First-principles data

When Ca₄P₂O in I4/mmm, No. 139 (+0.75% (110) biaxial strain) is calculated with HSE06@PBE, the calculated band gap is 2.2 eV.
We ran PBEsol on ordered In₀.₅Ga₀.₅Bi in P3m1, No. 156 and found that its formation energy is 0.1 eV per atom.
When AlV₂Ti₂N₃ in P6₃mc, No. 186 (under 4 GPa pressure) is calculated with PBEsol, the density of states within about 0.4 eV of the Fermi level is 0.552 states/eV per atom.
We ran PBEsol on a two-dimensional (2D) nanosheet of LaLuTe₆ (-1.2% equibiaxial in-plane strain) and found that its mean distance to the nearest neighbour is 3.079 Å, its height between the outermost atoms is 9.245 Å, its shortest distance from Te to its first shell of neighbours is 3.009 Å and its longest distance from Te to its first shell of neighbours is 3.358 Å.